Computed values

Within DFT (PBE), ScPtSi (P$\bar{6}$2m, hexagonal) is found to have a net magnetization of 0.00 μ_B/atom. Within r2SCAN+rVV10, Na2La2Sb2O (I4/mmm) is found to have a net magnetization of 0.00 μ_B/atom. Within r2SCAN meta-GGA, CaYRu2O6 (Imm2) is found to have a net magnetization of 0.30 μ_B/atom. (ClO$_{2}$)SbF$_{6}$ (P2/c, monoclinic) was studied in r2SCAN+rVV10, where its net magnetization equals 0.00 μ_B/atom. Within r2SCAN meta-GGA, NaScTi$_{2}$O$_{6}$ (R$\bar{3}$, rhombohedral) is found to have a net magnetization of 0.00 μ_B/atom. Within r2SCAN meta-GGA, Rb$_{7}$Pd$_{6}$PtF$_{21}$ (R$\bar{3}$, rhombohedral) is found to have a net magnetization of 0.00 μ_B/atom. Within r2SCAN meta-GGA, Sc$_{5}$Si$_{3}$ (P6$_{3}$/mcm, hexagonal) is found to have a net magnetization of 0.00 μ_B/atom. K$_{3}$Mn$_{4}$Co$_{4}$As$_{7}$ (P4/mmm, tetragonal) was studied in r2SCAN meta-GGA, where its net magnetization equals 0.09 μ_B/atom.